Simulation summary

ωB97M-V//r2SCAN+rVV10 predicts that α-quartz SiO2(0001) (9.7 geminal silanols per nm²) with adsorbed TaCl5 (molecular adsorption, coverage 0.70 nm⁻²) (remark: the same calculation in r2SCAN+rVV10 missed its lab check) has an adsorption energy, defined as E(adsorbate/surface) − E(surface) − E(free adsorbate) of -1.09 eV.
HSE06 on r2SCAN geometries gives the recoil ejection of OH from the surface of rearranged form of amorphous InGaZnO4 with OH (kick along the outward normal to the group OH as a whole, which has 1 O-Ga bond to the surface and whose O lies 1.33 Å below the highest atom, 1.16 nm² cell at 0 K) (remark: not checked against measurements; a learned potential made the glass) a frozen-geometry removal energy E_rem of neutral OH of 4.61 eV.